Calculated properties

With r²SCAN, we obtain for Cu2 Pd1 Sn1 [Pmmn] a lightness (L*) of 74, an a* of 20, a CIE b* of 4 and a C* value in CIELAB color space of 20. Calculations on Pd2P [Pnma] with r²SCAN yield a reflectivity for light of wavelength 450 nm of 46 %, a reflectivity for light of wavelength 550 nm of 53 %, a reflectivity for light of wavelength 633 nm of 57 % and a reflectivity for light of wavelength 650 nm of 58 %. With r²SCAN, we obtain for Au1 Cs1 O2 [Cmcm] a mean atomic volume of 24.7 Å³/atom. With r²SCAN, we obtain for Bi4 Nb1 Ti4 [I4/m] a mean Bader basin volume V_Bader of Ti of 12.8 Å^3, a mean Bader basin volume V_Bader of Nb of 20.8 Å^3 and a mean Bader basin volume V_Bader of Bi of 34.6 Å^3. With r2SCAN+U, we obtain for F6 K2 V1 [C2/m] a θ_CW of 0.22 K. Calculations on PrRu2Ge2 [I4/mmm] with r²SCAN yield a ⟨ε_2^inter⟩ (800–2500 nm) of 19. Calculations on Ba1 In2 Sn2 Sr1 [P63/mmc] with r²SCAN yield a mean Bader basin volume V_Bader of Ba of 29.5 Å^3, a mean Bader basin volume V_Bader of Sr of 22.4 Å^3, a mean Bader basin volume V_Bader of In of 32.1 Å^3 and a mean Bader basin volume V_Bader of Sn of 42.5 Å^3. Calculations on Zr2TiAl3 [P63/mmc] with r²SCAN yield an average spin moment per Ti atom including induced moments of 0.83 μ_B. Calculations on Au1 Ba1 Rh1 Sb2 [P4/nmm] with r2SCAN+rVV10 yield a formation enthalpy of -0.78 eV per atom. Calculations on Ti3MnRh2Ga3 [P-62m] with r²SCAN yield a Mn quadrupolar coupling magnitude of 17.6 MHz, a highest-frequency Mn NQR line of 5.27 MHz, an EFG tensor eigenvalue V_zz for Rh of 5.24 ×10²¹ V/m², an asymmetry parameter η of the Rh EFG tensor of 0.00, an EFG tensor eigenvalue V_zz for Ga of 4.66 ×10²¹ V/m² and an asymmetry parameter η of the Ga EFG tensor of 0.37. Calculations on GdBiO4 [C2/c] with r²SCAN yield a bulk modulus K of 137 GPa. Calculations on Tutton salt Tl2Cu(SO4)2·6H2O with r2SCAN+U yield a magnetic moment at the Cu site of 0.78 μ_B. With r²SCAN, we obtain for Ag4 In2 Mg3 Zn2 [P-3m1] a dip position in the reflection spectrum of 720 nm and a reflectance R(λ_dip) of 64 %. With r²SCAN, we obtain for La2 Ni3 Rh1 Sn4 [P-4m2] a magnetization M of 0.08 μB per atom. Calculations on Cs2 F12 Mo3 Tl1 [C2/m] with r2SCAN+U yield an energy above the hull (EAH) of 6 meV atom⁻¹, a crystal density of 4.71 g/cc and a ΔH_f (incl. SOC) of -2.780 eV per atom. With r2SCAN+rVV10, we obtain for Ca1 K8 Te6 [I-42m] a dip position in the reflection spectrum of 600 nm and a reflectance R(λ_dip) of 10 %. Calculations on Nb1 Pd1 Ta1 [I4mm] with r²SCAN yield a shortest Nb–Nb distance of 2.80 Å, a shortest Pd–Pd distance of 2.80 Å and a shortest Ta–Ta distance of 2.80 Å. Calculations on Pt2 Sc1 Zr1 [Amm2] with r²SCAN yield a bare Drude plasma energy of 4.10 eV, a lowest of the three principal unscreened plasma energies of 3.59 eV, a first (lowest) plasmon energy of 12.88 eV, a solar absorptance of an opaque sample of 42 %, a daylight transmittance of a 10 nm film of 27 % and a width of the hyperbolic frequency range of 0.00 eV. With r2SCAN+U+rVV10, we obtain for Fe2 I8 Pb1 [C2/m] a lead 6s occupation number per atom of 2.0, a centroid of the occupied Pb 6s PDOS (E_VBM = 0) of -6.95 eV, a lead 6p occupation number per atom of 1.6, an iron 3d occupation number per atom of 6.1, a centroid of the occupied Fe 3d PDOS (E_VBM = 0) of -5.50 eV and an iodine 5p occupation number per atom of 5.3. Calculations on Ca2 Np1 O8 Pa1 [P2/m] with r²SCAN yield a minimum Np–O interatomic distance of 1.94 Å, a minimum Pa–O interatomic distance of 2.09 Å and a minimum Ca–O interatomic distance of 2.35 Å. With r²SCAN, we obtain for Ga2 O4 Ra1 [P6322] an EFG tensor eigenvalue V_zz for Ra of -33.1 ×10²¹ V/m², an asymmetry parameter η of the Ra EFG tensor of 0.00, an EFG tensor eigenvalue V_zz for Ga of 2.46 ×10²¹ V/m², an asymmetry parameter η of the Ga EFG tensor of 0.00, a Ga quadrupolar coupling magnitude of 10.2 MHz and a highest-frequency Ga NQR line of 5.09 MHz. With r²SCAN, we obtain for Ag1 Au2 Rh1 Sc4 [R-3m] a ρλ figure of merit along the worst transport axis of 12.5 ×10⁻¹⁶ Ω m². With r²SCAN, we obtain for Ba1 Ni2 Zn1 [Pmma] a plasma energy of 3.26 eV, an rms band velocity at the Fermi level of 3.61 ×10⁵ m/s, a resistivity–mean free path product (ρλ) of 18.2 ×10⁻¹⁶ Ω m², a lowest plasma frequency ω_p of 2.12 eV, a largest principal plasma frequency of 3.78 eV and a product of resistivity and electron mean free path along the most favourable axis of 13.7 ×10⁻¹⁶ Ω m². With r²SCAN, we obtain for Y2MnNi4Ge3 [P-4m2] a magnetization M of 0.00 μB per atom.